Task: estimate the ωB97M-V//ωB97X-D3(BJ) result for the SiO(OH)⁺ + OH⁻ channel in the electron-impact ion-pair dissociation of gas-phase SiO(OH)2 (remark: not checked against measurements).
Answer: Eth (thermochemical, 0 K) 12.79 eV

Task: estimate the B2GP-PLYP-D3(BJ)//ωB97X-D3(BJ) result for the gas-phase dissociative ionization e⁻ + GaF3(SMe2) → GaF2(SMe2)⁺ + F + 2 e⁻ (remark: not checked against measurements).
Answer: Eth (thermochemical, 0 K) 12.35 eV

Task: estimate the B2GP-PLYP-D3(BJ)//ωB97X-D3(BJ) result for the gas-phase ion-pair formation e⁻ + PH(OMe) → P(OMe)⁺ + H⁻ + e⁻ (remark: not checked against measurements).
Answer: Eth (thermochemical, 0 K) 10.39 eV

Task: estimate the PBE0-D3(BJ)//ωB97X-D3(BJ) result for the gas-phase dissociative electron attachment e⁻ + SnEt2Cl → SnEt2 + Cl⁻ (remark: not checked against measurements).
Answer: Eth (thermochemical, 0 K) -0.36 eV

Q: What does B2GP-PLYP-D3(BJ)//ωB97X-D3(BJ) give for the gas-phase ion-pair formation e⁻ + Ru(acac)2 → Ru(acac)⁺ + acac⁻ + e⁻ (acac: acetylacetonato) (remark: not checked against measurements)?
A: The Eth (thermochemical, 0 K) is 8.37 eV.

Q: What does B2GP-PLYP-D3(BJ)//ωB97X-D3(BJ) give for the gas-phase dissociative electron attachment e⁻ + IrCp(C2H4) → Ir(C2H4)⁻ + Cp (remark: not checked against measurements; a ground state's spin is unsure)?
A: The Eth (thermochemical, 0 K) is 3.60 eV.

Q: What does CCSD(T)//ωB97X-D3(BJ) give for the electron-attachment-induced fragmentation of vapor-phase HCOOH into HOCO⁻ and neutral H (parent molecule: formic acid) (remark: not checked against measurements)?
A: The Eth (thermochemical, 0 K) is 2.74 eV.

Task: estimate the B2GP-PLYP-D3(BJ)//ωB97X-D3(BJ) result for the gas-phase dissociative electron attachment e⁻ + Si(NMe2)3(OMe) → Si(NMe2)3 + OCH3⁻ (remark: not checked against measurements).
Answer: Eth (thermochemical, 0 K) 3.68 eV

Q: What does ωB97M-V//ωB97X-D3(BJ) give for the gas-phase dissociative ionization e⁻ + Zr(MeCp)2Me(OMe) → Zr(MeCp)2Me⁺ + OCH3 + 2 e⁻ (remark: not checked against measurements)?
A: The Eth (thermochemical, 0 K) is 9.89 eV.

Task: estimate the r2SCAN-D4//ωB97X-D3(BJ) result for the electron-attachment-induced fragmentation of vapor-phase SnClI into SnI⁻ and neutral Cl (remark: not checked against measurements).
Answer: Eth (thermochemical, 0 K) 2.27 eV

Task: estimate the B2GP-PLYP-D3(BJ)//ωB97X-D3(BJ) result for the gas-phase dissociative electron attachment e⁻ + PhCOOH → C7H5O2 (SMILES [O]C(=O)c1ccccc1) + H⁻ (parent molecule: benzoic acid) (remark: not checked against measurements).
Answer: Eth (thermochemical, 0 K) 4.02 eV

Q: What does B2GP-PLYP-D3(BJ)//ωB97X-D3(BJ) give for the gas-phase dissociative ionization e⁻ + AlCl(OiPr) → Al(OiPr)⁺ + Cl + 2 e⁻ (remark: not checked against measurements)?
A: The Eth (thermochemical, 0 K) is 11.42 eV.

Q: What does CCSD(T)//ωB97X-D3(BJ) give for the gas-phase dissociative electron attachment e⁻ + GeMe2(NH2) → GeMe(NH2) + CH3⁻ (remark: not checked against measurements)?
A: The Eth (thermochemical, 0 K) is 1.41 eV.

Q: What does PBE0-D3(BJ)//ωB97X-D3(BJ) give for the gas-phase ion-pair formation e⁻ + Sc(OMe) → Sc⁺ + OCH3⁻ + e⁻ (remark: not checked against measurements)?
A: The Eth (thermochemical, 0 K) is 9.34 eV.

Q: What does r2SCAN-D4//ωB97X-D3(BJ) give for the electron-attachment-induced fragmentation of vapor-phase NbF4Cl into NbF4⁻ and neutral Cl (remark: not checked against measurements)?
A: The Eth (thermochemical, 0 K) is 2.54 eV.

Task: estimate the B2GP-PLYP-D3(BJ)//ωB97X-D3(BJ) result for the gas-phase dissociative ionization e⁻ + Ga(EtCp) → Ga + EtCp⁺ + 2 e⁻ (remark: not checked against measurements; a ground state's spin is unsure).
Answer: Eth (thermochemical, 0 K) 11.47 eV